gas-phase reaction Al(CH3)3 + cyclo[NHSiH2NHSiH2] → Al(cyclo[NSiH2NHSiH2])(CH3)2 + CH4, second reactant: a molecular model of a silazane ring of two Si; surface modeled: silicon nitride by ωB97X-D3(BJ) -> r_Al–N (new bond in product 1) 1.78 angstrom, MBO of the newly formed Al–N bond in product 1 1.10, Hirshfeld partial charge on the Al atom of the first product 0.61 e, H-C distance (new bond, second product) 1.10 angstrom, BO_Mayer(H–C) of the new bond in product 2 1.00
gas-phase ligand exchange Ru(Me-amd)2(CO)2 + Al(CH3)3 → Ru(Me-amd)(CH3)(CO)2 + Al(Me-amd)(CH3)2, Me-amd: N,N'-dimethylacetamidinate by ωB97X-D3(BJ) -> Al-N distance (new bond, second product) 1.94 angstrom, BO_Mayer(Al–N) of the new bond in product 2 1.28, partial atomic charge of aluminum in the second product (Hirshfeld method) 0.49 e